Computed values

triclinic BeHPO4·5H2O [P1] was studied in r²SCAN+rVV10, where its heat of formation equals -1.46 eV atom⁻¹.
monoclinic tantalum palladium selenide Ta2PdSe [C2/m] was studied in r²SCAN, where its heat of formation equals -0.35 eV atom⁻¹.